Simulation summary

* a-Ta$_{17}$Ti$_{50}$Zr$_{33}$: r²SCAN (remark: a learned potential made the glass) density 7.240 g/cm³, mean bond length 3.015 Å, formation energy 0.151 eV/atom